{"compound": "Cu(110) under 1.5% of biaxial compression", "method": "DFT (PBEsol)", "work function [eV]": 4.4}